DFT results

At the GGA-PBEsol level, Cu4RuNb (#216) shows a min. optical phonon freq. at Γ (imag. as negative) of 108.5 cm^-1.
According to mTASK, ScAcSO6 (#149) has a theoretical band gap Eg of 4.70 eV.